{"compound": "InGaZnO4 (amorphous, 6.9 surface OH per nm²)", "system": "Ga atom (in CH3Ga; bonded to C, and to 3 O of the surface) of the adsorbed product of the step O-H* + O-GaMe2* → (O)2GaMe* + CH4 (earlier: GaMe3 binds at O-H and loses Me as CH4), adsorbed at a surface density of 0.86 × 10¹⁴ per cm²", "method": "HSE06 ΔSCF on r2SCAN+rVV10 geometries", "remark": "its lab check passed, but had no case like this; one small patch, and a learned potential made the glass; the surface is metastable, as it has a lower form; its calibration, in a metal, may not carry over; the product may have lower forms", "Ga 2p3/2 binding energy (referenced to the vacuum level of the adsorbate-free surface, calibrated to one measured line) [eV]": 1122.16}
{"compound": "gas-phase reaction AlH(CH3)2 → Al(CH3) + CH4", "method": "ωB97M(2)//PBE0-D3(BJ)", "remark": "the same calculation in ωB97M-V missed its lab check on main-group barriers", "ΔH‡ at 298 K for one step [kJ mol⁻¹]": 319.1}
{"compound": "Cu2O(100) with 5.6 bridging OH/nm² (model of native copper oxide)", "system": "HfCl4 adsorbed on a full inhibitor layer of 3-hexyne (bound by hexyne + H* → C6H11*; 2.8 per nm²), less one molecule per cell,, slab cell with a surface area of 1.43 nm²", "method": "transition-state theory on rev-vdW-DF2//r2SCAN+rVV10", "remark": "not checked against measurements; with estimated vibrations", "kB T² d ln k_des/dT for molecular desorption at 250 °C [eV]": 0.96, "lg(k_des/s⁻¹), molecular desorption, T = 150 °C": 5.6, "lg(k_des/s⁻¹), molecular desorption, T = 250 °C": 7.9, "lg(k_des/s⁻¹), molecular desorption, T = 350 °C": 9.3}
{"compound": "chemically disordered fcc Cu0.833Ni0.167", "method": "r2SCAN", "lattice parameter (a) [Å]": 3.555, "Cu-Cu bond length (average) [Å]": 2.518, "average copper-nickel bond length [Å]": 2.506, "Ni-Ni bond length (average) [Å]": 2.486}